r2SCAN run on BAl₂PAs₂ [Immm, orthorhombic] finished: volume = 15.9 Å³ per atom
rVV10 run on PtTiTe₃S [P3m1, trigonal] finished: volume = 25.9 Å³ per atom